Formula & Space group & Case & Functional & Result \\
\hline
Pb2MgSTeSe & Cm & - & optPBE-vdW & directional harmonic mean hole mass ⟨1/m_h*⟩⁻¹ 0.273 m₀ \\
Ge5SSe2Te2 & R-3m, rhombohedral & 3 GPa & SOGGA11 & mean atomic volume 21.1 Å3/atom \\
Sc2TaC2 & C2/c, monoclinic & ε_biax = -2% in the (001) plane & r2SCAN & mean atomic volume 14.1 Å3/atom \\
NbWMn4 & P-3m1, trigonal & - & HSE06 & mean atomic volume 12.3 Å3/atom \\